Relaxed structures from a DFT study of In (I4/mmm); body-centred tetragonal structure, in shear on (011) along [11-1]

They can include metastable forms, forms that only their symmetry keeps from distorting, and reference structures, such as a clean host or a free molecule. Many lattices were held, and may come from another functional.

The crystal (In), relaxed in r2SCAN with its shear strain held at 1.4% and its other strains free:
{"group": "P-1", "cell": {"a": 3.235, "b": 3.241, "c": 3.378, "alpha": 118.28, "beta": 118.28, "gamma": 90.22}, "sites": [["In", "1a", 0, 0, 0]]}

The crystal (In), relaxed in r2SCAN with its shear strain held at 7% and its other strains free:
{"group": "P-1", "cell": {"a": 3.31, "b": 3.316, "c": 3.332, "alpha": 119.28, "beta": 119.17, "gamma": 90.81}, "sites": [["In", "1a", 0, 0, 0]]}

The crystal (In), relaxed in r2SCAN with its shear strain held at 10.5% and its other strains free:
{"group": "P-1", "cell": {"a": 3.282, "b": 3.298, "c": 3.345, "alpha": 118.93, "beta": 118.96, "gamma": 90.64}, "sites": [["In", "1a", 0, 0, 0]]}

The crystal (In), relaxed in r2SCAN with its shear strain held at 2.45% and its other strains free:
{"group": "P-1", "cell": {"a": 3.245, "b": 3.254, "c": 3.364, "alpha": 118.37, "beta": 118.33, "gamma": 90.31}, "sites": [["In", "1a", 0, 0, 0]]}

The crystal (In), relaxed in r2SCAN with its shear strain held at 2.98% and its other strains free:
{"group": "P-1", "cell": {"a": 3.249, "b": 3.262, "c": 3.359, "alpha": 118.46, "beta": 118.37, "gamma": 90.36}, "sites": [["In", "1a", 0, 0, 0]]}

The crystal (In), relaxed in r2SCAN with its shear strain held at 5.25% and its other strains free:
{"group": "P-1", "cell": {"a": 3.277, "b": 3.293, "c": 3.341, "alpha": 118.88, "beta": 118.68, "gamma": 90.64}, "sites": [["In", "1a", 0, 0, 0]]}

The crystal (In), relaxed in r2SCAN with its shear strain held at 4.37% and its other strains free:
{"group": "P-1", "cell": {"a": 3.267, "b": 3.281, "c": 3.348, "alpha": 118.74, "beta": 118.63, "gamma": 90.44}, "sites": [["In", "1a", 0, 0, 0]]}

The crystal (In), relaxed in r2SCAN with its shear strain held at 4.81% and its other strains free:
{"group": "P-1", "cell": {"a": 3.273, "b": 3.287, "c": 3.344, "alpha": 118.89, "beta": 118.71, "gamma": 90.42}, "sites": [["In", "1a", 0, 0, 0]]}

The crystal (In), relaxed in r2SCAN with its shear strain held at 3.94% and its other strains free:
{"group": "P-1", "cell": {"a": 3.265, "b": 3.274, "c": 3.352, "alpha": 118.69, "beta": 118.64, "gamma": 90.35}, "sites": [["In", "1a", 0, 0, 0]]}

The crystal (In), relaxed in r2SCAN with its shear strain held at 3.5% and its other strains free:
{"group": "P-1", "cell": {"a": 3.255, "b": 3.27, "c": 3.357, "alpha": 118.58, "beta": 118.53, "gamma": 90.42}, "sites": [["In", "1a", 0, 0, 0]]}

The crystal (In), relaxed in PBEsol with its shear strain held at 1.4% and its other strains free:
{"group": "P-1", "cell": {"a": 3.233, "b": 3.236, "c": 3.332, "alpha": 118.71, "beta": 118.7, "gamma": 90.36}, "sites": [["In", "1a", 0, 0, 0]]}

The crystal (In), relaxed in PBEsol with its shear strain held at 3.5% and its other strains free:
{"group": "P-1", "cell": {"a": 3.255, "b": 3.259, "c": 3.311, "alpha": 118.83, "beta": 118.79, "gamma": 90.94}, "sites": [["In", "1a", 0, 0, 0]]}

The crystal (In), relaxed in PBEsol with its shear strain held at 7% and its other strains free:
{"group": "P-1", "cell": {"a": 3.278, "b": 3.281, "c": 3.299, "alpha": 119.09, "beta": 119.0, "gamma": 91.31}, "sites": [["In", "1a", 0, 0, 0]]}

The crystal (In), relaxed in PBEsol with its shear strain held at 10.5% and its other strains free:
{"group": "P-1", "cell": {"a": 3.239, "b": 3.244, "c": 3.333, "alpha": 118.94, "beta": 118.98, "gamma": 90.05}, "sites": [["In", "1a", 0, 0, 0]]}

The crystal (In), relaxed in PBEsol with its shear strain held at 14% and its other strains free:
{"group": "P-1", "cell": {"a": 3.208, "b": 3.212, "c": 3.35, "alpha": 118.01, "beta": 118.52, "gamma": 90.62}, "sites": [["In", "1a", 0, 0, 0]]}

The crystal (In), relaxed in PBEsol with its shear strain held at 17.5% and its other strains free:
{"group": "P-1", "cell": {"a": 3.173, "b": 3.194, "c": 3.354, "alpha": 118.41, "beta": 116.54, "gamma": 91.28}, "sites": [["In", "1a", 0, 0, 0]]}

The crystal (In), relaxed in PBEsol with its shear strain held at 21% and its other strains free:
{"group": "P-1", "cell": {"a": 3.152, "b": 3.184, "c": 3.34, "alpha": 61.64, "beta": 62.87, "gamma": 87.75}, "sites": [["In", "1a", 0, 0, 0]]}

The crystal (In), relaxed in PBEsol with its shear strain held at 24.5% and its other strains free:
{"group": "P-1", "cell": {"a": 3.133, "b": 3.179, "c": 3.323, "alpha": 61.53, "beta": 63.82, "gamma": 86.74}, "sites": [["In", "1a", 0, 0, 0]]}

The crystal (In), relaxed in PBEsol with its shear strain held at 31.5% and its other strains free:
{"group": "P-1", "cell": {"a": 3.218, "b": 3.229, "c": 3.231, "alpha": 115.02, "beta": 108.12, "gamma": 105.17}, "sites": [["In", "1a", 0, 0, 0]]}

The crystal (In), relaxed in PBEsol with its shear strain held at 29.75% and its other strains free:
{"group": "P-1", "cell": {"a": 3.112, "b": 3.189, "c": 3.286, "alpha": 61.15, "beta": 65.59, "gamma": 85.31}, "sites": [["In", "1a", 0, 0, 0]]}

The crystal (In), relaxed in PBEsol with its shear strain held at 28% and its other strains free:
{"group": "P-1", "cell": {"a": 3.119, "b": 3.183, "c": 3.3, "alpha": 61.29, "beta": 64.89, "gamma": 85.7}, "sites": [["In", "1a", 0, 0, 0]]}

The crystal (In), relaxed in RPBE with its shear strain held at 1.4% and its other strains free:
{"group": "P-1", "cell": {"a": 3.422, "b": 3.43, "c": 3.439, "alpha": 119.78, "beta": 119.53, "gamma": 90.38}, "sites": [["In", "1a", 0, 0, 0]]}

The crystal (In), relaxed in RPBE with its shear strain held at 3.5% and its other strains free:
{"group": "P-1", "cell": {"a": 3.402, "b": 3.405, "c": 3.439, "alpha": 119.08, "beta": 118.91, "gamma": 91.11}, "sites": [["In", "1a", 0, 0, 0]]}

The crystal (In), relaxed in RPBE with its shear strain held at 7% and its other strains free:
{"group": "P-1", "cell": {"a": 3.356, "b": 3.37, "c": 3.466, "alpha": 118.96, "beta": 117.93, "gamma": 91.02}, "sites": [["In", "1a", 0, 0, 0]]}

The crystal (In), relaxed in RPBE with its shear strain held at 10.5% and its other strains free:
{"group": "P-1", "cell": {"a": 3.316, "b": 3.343, "c": 3.475, "alpha": 118.53, "beta": 116.73, "gamma": 91.59}, "sites": [["In", "1a", 0, 0, 0]]}

The crystal (In), relaxed in RPBE with its shear strain held at 14% and its other strains free:
{"group": "P-1", "cell": {"a": 3.291, "b": 3.332, "c": 3.463, "alpha": 118.53, "beta": 114.91, "gamma": 92.48}, "sites": [["In", "1a", 0, 0, 0]]}

The crystal (In), relaxed in RPBE with its shear strain held at 17.5% and its other strains free:
{"group": "P-1", "cell": {"a": 3.274, "b": 3.328, "c": 3.444, "alpha": 118.51, "beta": 112.95, "gamma": 93.79}, "sites": [["In", "1a", 0, 0, 0]]}

The crystal (In), relaxed in RPBE with its shear strain held at 21% and its other strains free:
{"group": "P-1", "cell": {"a": 3.263, "b": 3.33, "c": 3.425, "alpha": 118.43, "beta": 110.95, "gamma": 95.39}, "sites": [["In", "1a", 0, 0, 0]]}

The crystal (In), relaxed in RPBE with its shear strain held at 24.5% and its other strains free:
{"group": "P-1", "cell": {"a": 3.355, "b": 3.356, "c": 3.357, "alpha": 106.6, "beta": 112.22, "gamma": 109.6}, "sites": [["In", "1a", 0, 0, 0]]}

The crystal (In), relaxed in RPBE with its shear strain held at 22.75% and its other strains free:
{"group": "P-1", "cell": {"a": 3.351, "b": 3.357, "c": 3.362, "alpha": 112.83, "beta": 105.31, "gamma": 110.2}, "sites": [["In", "1a", 0, 0, 0]]}

The crystal (In), relaxed in RPBE with its shear strain held at 21.88% and its other strains free:
{"group": "P-1", "cell": {"a": 3.356, "b": 3.358, "c": 3.359, "alpha": 111.02, "beta": 105.29, "gamma": 112.12}, "sites": [["In", "1a", 0, 0, 0]]}

The crystal (In), relaxed in RPBE with its shear strain held at 21.44% and its other strains free:
{"group": "P-1", "cell": {"a": 3.263, "b": 3.331, "c": 3.421, "alpha": 118.37, "beta": 110.69, "gamma": 95.73}, "sites": [["In", "1a", 0, 0, 0]]}

The crystal (In), relaxed in RPBE with its shear strain held at 19.86% and its other strains free:
{"group": "P-1", "cell": {"a": 3.267, "b": 3.328, "c": 3.433, "alpha": 118.43, "beta": 111.63, "gamma": 94.96}, "sites": [["In", "1a", 0, 0, 0]]}

The crystal (In), relaxed in RPBE with its shear strain held at 20.51% and its other strains free:
{"group": "P-1", "cell": {"a": 3.265, "b": 3.329, "c": 3.428, "alpha": 118.41, "beta": 111.24, "gamma": 95.27}, "sites": [["In", "1a", 0, 0, 0]]}
